| Crystal | System | Method | Remark | Result |
|---|---|---|---|---|
| gaseous TiCp | name: (cyclopentadienyl)titanium | B2GP-PLYP-D3(BJ)//ωB97X-D3(BJ) | not checked against measurements; a ground state's spin is unsure | ionisation energy (vertical) 5.58 eV; adiabatic ionization energy 5.52 eV; electron affinity (vertical) 0.33 eV; adiabatic EA 0.44 eV; E(neutral) − E(anion) at the anion's equilibrium geometry 0.45 eV |
| gaseous IBr | name: iodine monobromide | ωB97M-V//ωB97X-D3(BJ) | not checked against measurements | ionisation energy (vertical) 9.72 eV; adiabatic ionization energy 9.68 eV; adiabatic EA 2.58 eV |
| gaseous OsF | name: osmium monofluoride | PBE0-D3(BJ)//ωB97X-D3(BJ) | not checked against measurements; includes a large, rough spin-orbit shift | ionisation energy (vertical) 8.83 eV; adiabatic ionization energy 8.81 eV; electron affinity (vertical) 1.42 eV; adiabatic EA 1.63 eV |
| gaseous Ti(NMe2)4 | name: tetrakis(dimethylamido)titanium (TDMAT) | ωB97M-V//ωB97X-D3(BJ) | not checked against measurements | ionisation energy (vertical) 7.50 eV; adiabatic ionization energy 6.81 eV; adiabatic EA 0.54 eV; E(neutral) − E(anion) at the anion's equilibrium geometry 1.06 eV |
| gaseous ZnClI | name: chloroiodozinc | CCSD(T)//ωB97X-D3(BJ) | - | ionisation energy (vertical) 10.09 eV |
| gaseous Ag(PMe3) | name: (trimethylphosphine)silver | PBE0-D3(BJ)//ωB97X-D3(BJ) | not checked against measurements | ionisation energy (vertical) 5.18 eV; adiabatic ionization energy 5.10 eV; electron affinity (vertical) 0.04 eV; adiabatic EA with the anion optimized to a complex of weakly interacting fragments 0.87 eV; VDE of the anionic complex of weakly interacting fragments 1.31 eV |
| gaseous SbHF2 | name: difluorohydridoantimony | CCSD(T)//ωB97X-D3(BJ) | not checked against measurements | ionisation energy (vertical) 10.89 eV; adiabatic ionization energy (rearranged cation) 9.31 eV; adiabatic EA 1.01 eV; E(neutral) − E(anion) at the anion's equilibrium geometry 2.81 eV |
| gaseous WEtCl5 | name: pentachloro(ethyl)tungsten | B2GP-PLYP-D3(BJ)//ωB97X-D3(BJ) | not checked against measurements | ionisation energy (vertical) 9.84 eV; adiabatic ionization energy (rearranged cation) 7.42 eV; electron affinity (vertical) 3.26 eV; adiabatic EA 3.57 eV; E(neutral) − E(anion) at the anion's equilibrium geometry 3.74 eV |
| gaseous Sb(NH2)3 | name: triamidoantimony | B2GP-PLYP-D3(BJ)//ωB97X-D3(BJ) | not checked against measurements | ionisation energy (vertical) 8.77 eV; adiabatic ionization energy 8.12 eV |
| gaseous PbH3 | name: lead trihydride | PBE0-D3(BJ)//ωB97X-D3(BJ) | not checked against measurements | ionisation energy (vertical) 8.34 eV; adiabatic ionization energy 7.47 eV; electron affinity (vertical) 1.53 eV; adiabatic EA 2.14 eV; E(neutral) − E(anion) at the anion's equilibrium geometry 2.57 eV |
| gaseous AlFCl | name: chlorofluoroaluminium | r2SCAN-D4//ωB97X-D3(BJ) | not checked against measurements | ionisation energy (vertical) 9.25 eV; electron affinity (vertical) 1.55 eV; adiabatic EA 1.96 eV; E(neutral) − E(anion) at the anion's equilibrium geometry 2.40 eV |
| gaseous CoCp(N2) | name: (cyclopentadienyl)(dinitrogen)cobalt | PBE0-D3(BJ)//ωB97X-D3(BJ) | - | ionisation energy (vertical) 6.97 eV |
| gaseous CoCl(CO)3 | name: tricarbonylchlorocobalt | PBE0-D3(BJ)//ωB97X-D3(BJ) | not checked against measurements; a ground state's spin is unsure | ionisation energy (vertical) 8.90 eV; adiabatic ionization energy 8.46 eV; adiabatic EA 1.93 eV |
| gaseous RhFCl | name: chlorofluororhodium | CCSD(T)//ωB97X-D3(BJ) | not checked against measurements | ionisation energy (vertical) 10.57 eV; electron affinity (vertical) 2.92 eV; adiabatic EA 3.01 eV; E(neutral) − E(anion) at the anion's equilibrium geometry 3.24 eV |
| gaseous CuF(OH) | name: fluoro(hydroxo)copper | PBE0-D3(BJ)//ωB97X-D3(BJ) | not checked against measurements | ionisation energy (vertical) 11.22 eV |
| gaseous ZnCl(NC4H8) | name: chloro(pyrrolidino)zinc | B2GP-PLYP-D3(BJ)//ωB97X-D3(BJ) | not checked against measurements | ionisation energy (vertical) 8.02 eV; adiabatic ionization energy 7.60 eV; adiabatic EA 0.56 eV; E(neutral) − E(anion) at the anion's equilibrium geometry 1.79 eV |